DFT results

hBN with C on B(1,1) N(0,0) N(1,0) and O on N(0,1) at (+3, +3)% strain by ΔSCF with r2SCAN -> triplet above the ground state 2.49 eV